First-principles data

| crystal | case | method | remark | O 1s binding energy shift without final-state effects, relative to the O average in the defect-free film [eV] | O 1s binding energy shift in the initial-state approximation, relative to the same atom without the defect [eV] |
|---|---|---|---|---|---|
| low-density a-InGaZnO₄ (ρ = 5.53 g/cm³) | O atom (bonded to 2 Ga and 1 Zn; 3.46 Å from the defect) at interstitial H (charge +1; as a hydroxyl; nearest metals Ga at 2.4 Å, In at 2.7 Å, Ga at 2.8 Å, Zn at 2.9 Å and Ga at 2.9 Å) | r²SCAN | not checked against measurements; a learned potential made the glass; without the cell's charged background, about 0.2 eV higher per unit of positive charge; with the core hole its sign may differ | 0.37 | 0.07 |